DFT results

crystal  case  theory  remark  potential step ΔV (upper minus lower vacuum) [mV]  out-of-plane polarization P_2D (positive upward) [pC/m]
3-layer stack of α-In2Se3 (fourfold side down) in AbBcA BaAcB AbBcA stacking  bottom-up stacking notation, uppercase anions  LDA  not checked against measurements; rough, as the gap is nearly or fully closed  -2491.2  -22.058